PET-MAD-S 1.6 (machine-learned potential) predicts that W3Ag in P2/m has a volume of 16.2 Å³ per atom. PET-OMat-S (machine-learned potential) predicts that NaN3 in C2/m (external pressure of 3 GPa) has a volume of 13.3 Å³ per atom.